tetragonal Hg<sub>2</sub>Cd<sub>2</sub>ZnTe<sub>5</sub> (I-4m2)
functional: GW (G0W0@r2SCAN)
calculated E<sub>gap</sub>: 0.89 eV

YAg3P2S8 (C2/c)
functional: HSE06
calculated E<sub>gap</sub>: 3.04 eV

orthorhombic Ta<sub>3</sub>SiTe<sub>6</sub> (Pnma)
functional: r2SCAN+rVV10
calculated E<sub>gap</sub>: 0.00 eV

stannite Ag<sub>2</sub>ZnSnS<sub>4</sub>
functional: HSE06
calculated E<sub>gap</sub>: 1.34 eV